When CHOH* on F-precovered Ru(0001), 11.8 F nm⁻² (1.02 nm² cell) is calculated with rev-vdW-DF2 (remark: this method missed its lab check on clean surfaces; an adsorbed state may be short-lived), the ΔE_ads relative to the clean surface (positive = weaker adsorption) is 0.20 eV.
When Rh(hfac)(CO)2 adsorbed on Rh(111) precovered with 10.2 Si per nm² (1.57 nm² cell, hfac: hexafluoroacetylacetonate) is calculated with optB88-vdW//rev-vdW-DF2 (remark: the same calculation in rev-vdW-DF2 missed its lab check on clean surfaces; the surface itself rearranges; it binds differently on the clean surface), the ΔE_ads relative to the clean surface (positive = weaker adsorption) is 0.26 eV.
We ran RPBE//rev-vdW-DF2 on MoH2Cp2 adsorbed on Mo(321) precovered with 6.6 CO per nm² (1.67 nm² cell) (remark: the same calculation in rev-vdW-DF2 missed its lab check on clean surfaces; an adsorbate's ring lies on the surface, and has nearly left its metal; it may split as it lands) and found that its ΔE_ads relative to the clean surface (positive = weaker adsorption) is 1.17 eV.
We ran RPBE//rev-vdW-DF2 on N₂H₄(ads) on Ir(111) with an initial EtCp coverage of 1.2 per nm² (1.61 nm² cell) (remark: the same calculation in rev-vdW-DF2 missed its lab check on clean surfaces; the clean surface's cell may differ in width) and found that its ΔE_ads relative to the clean surface (positive = weaker adsorption) is 0.12 eV.